First-principles data

Compound & System & Theory & Remark & C_Q(¹⁷O) [MHz] & Quadrupole asymmetry parameter η \\
\hline
InGaZnO$_4$ in a low-density amorphous state at 5.53 g/cm³ & O atom (bonded to 2 Ga and 1 Zn at 1.86 to 1.94 Å), defect-free quenched configuration #5 & r2SCAN & such values missed their lab check; a learned potential made the glass & 5.74 & 0.19 \\